Computed values

manganese aluminum (MnAl) (space group P4/mmm), (101) facet, 6.4 Å film | hybrid DFT (HSE06) (remark: doubtful) | electron work function 4.5 eV
U2Rh2In (space group P4/mbm), (100) surface, 3.8 Å film | DFT (r2SCAN) | electron work function 3.3 eV
In4AsSb3 (space group C2/m), (010) surface, 6.2 Å film | hybrid DFT (HSE06) | electron work function 4.3 eV
Cu2I3 (space group Cc), (010) surface, 6.1 Å film | DFT (r2SCAN) | electron work function 6.0 eV
Pd4Cu5 (space group I4/mmm), (110) facet, 5.7 Å film | BEEF-vdW | electron work function 4.9 eV
Ag8Cu (space group R-3), (0001) facet, 13.8 Å film | r2SCAN+SOC | electron work function 4.4 eV
Zr2Ti2VN5 (space group I4mm), (110) facet, 4.4 Å film | DFT (r2SCAN) | electron work function 2.5 eV
ordered GaP0.5As0.5, film, in (0001) orientation,, about 13 Å thick, with In for the outermost Ga | N12-SX (remark: doubtful: this k-mesh is coarse for a metal) | electron work function 4.4 eV
LaPdGe2 (space group Cmcm), (001) surface, 8.8 Å film | hybrid DFT (HSE06) | electron work function 3.8 eV
Ba2Bi (space group I4/mmm), (100) facet, 5.2 Å film | DFT-PBEsol | electron work function 2.0 eV
Hf4C3N, (110) film, about 11 Å thick ({100} on the underlying cubic axes), with Ge for the outermost C | HSEsol | electron work function 4.4 eV
LaRuSn (space group C2/m), (001) surface, 19.9 Å film | BEEF-vdW | electron work function 3.0 eV
Ti2Ni2Sn (space group P42/mnm), (100) facet, 13.5 Å film | DFT (LDA) | electron work function 4.0 eV
Ba6CaMg, (100) film, about 10 Å thick ({110} on the underlying tetragonal axes), with Y for the outermost Ca | DFT (r2SCAN) | electron work function 2.4 eV
Y3PdCu2 (space group P4/mmm), (101) facet, 9.8 Å film | HISS | electron work function 3.5 eV
Hf3Rh2PdGaAl2 (space group Amm2), (010) facet, 12.4 Å film | r2SCAN+D3(BJ)-ATM+SOC | electron work function 4.2 eV
Bi2Se2Te, I on the Se site (I_Se) (6-fold site) in a sheet, 1 in 14 | hybrid DFT (HSE06) (remark: doubtful: the k-mesh, or the interpolation on it, may be too coarse) | electron work function 4.7 eV
Ca2Mg3Y (space group P4/mmm), (110) facet, 8.1 Å film | HISS | electron work function 3.3 eV
TiVMo2N4 (space group P-6m2), (11-20) facet, 4.2 Å film | DFT-PBEsol | electron work function 3.8 eV
Y2Cu2O5 (space group C2/m), (100) facet, 11.5 Å film | DFT (LDA) | electron work function 5.4 eV
ZrTiNbN3 (space group I4mm), (110) facet, 8.8 Å film | WC | electron work function 2.7 eV
CrPd3Cu3 (space group P63/m), (0001) facet, 11.0 Å film | DFT (r2SCAN) (remark: not the ground state) | electron work function 4.9 eV
MgScHf (space group P4/nmm), (100) facet, 9.5 Å film | hybrid DFT (HSE06) | electron work function 3.3 eV
double perovskite La2NiPtO6, (010) facet, 8.5 Å film | hybrid DFT (HSE06) (remark: doubtful) | electron work function 5.5 eV